Simulation summary

TiSnS2Se2, free-standing 2D crystal, isotropic in-plane strain of +0.5% / SevenNet-l3i5 (machine-learned potential) / strain energy 0.417 meV atom⁻¹ / mean in-plane 2D stress (positive = tensile) 0.338 N/m